DFT results

BaAg₂ intermetallic (P6/mmm, No. 191) was studied in PBEsol+SOC, where its density of states N(E) averaged over approximately E_F ± 0.2 eV equals 0.412 states/eV per atom and its mean magnitude of the group velocity on the Fermi surface equals 5.938 10⁵ m/s. Within HSEsol, Be₄Hg₂SeTe₅ (P3m1, No. 156) is found to have a calculated lowest direct band-gap energy E_dir of 0.701 eV. Within r2SCAN, Cd₃MnMg₄S₄Te₄ (Cm, No. 8) (+3% uniaxial deformation along [010]) is found to have a magnetic moment of 0.31 Bohr magnetons per atom. Within PBEsol, Hg4Se3Te (R3m) is found to have a ΔE_f of -0.16 eV per atom.